First-principles data

Task: estimate the transition-state theory on rev-vdW-DF2//r2SCAN+rVV10 result for the reaction Hf(NMe2)4 → HfC8H24N4(H)* (in which the surface's O-H bond parts, with what it took from the surface in brackets; Hf(NMe2)4 = tetrakis(dimethylamido)hafnium) at a full inhibitor layer of methanesulfonic acid (bound by MeSO3H + OH* → CH3SO3* + H2O; 4.2 per nm²) on non-crystalline HfO2 with 6.7 surface OH groups per square nanometer (1.19 nm² slab cell, gas phase at 10 Pa) (remark: not checked against measurements; a product has no bond to the surface, and might desorb; one patch of a glass that a learned potential made; other bonds change too; the product can fall back, so it assumes a further step that takes 1 s; with estimated vibrations).
Answer: log10 of the site-normalised net rate (s⁻¹) at 150 °C, parallel reactions not considered -18.2, log10 of the site-normalised net rate (s⁻¹) at 250 °C, parallel reactions not considered -17.9 and log10 of the site-normalised net rate (s⁻¹) at 350 °C, parallel reactions not considered -18.4